r²SCAN+rVV10 predicts that Mo$_5$Se$_8$ (R3m, #160) has a formation energy from the elements of -0.4 eV atom⁻¹. r²SCAN gives PdCrTe2 (P-3m1) a formation energy from the elements of -0.3 eV atom⁻¹.